hexagonal CuInLa2Si2 (space group P-6m2, no. 187), at the lattice parameters of La2AgCuSi2
functional: DFT-PBEsol
density of states N(E) averaged over approximately EF ± 0.2 eV: 0.723 states/eV per atom
direction-averaged ωp: 2.680 eV
ħω_p,ab: 2.758 eV
direction-averaged ρλ: 19.90 10⁻¹⁶ Ω m²
ρλ figure of merit for basal-plane transport: 21.58 10⁻¹⁶ Ω m²

rhombohedral InO12Sc6Y (space group R-3, no. 148)
functional: LMBJ
mh* (harmonic average over directions): 2.748 m0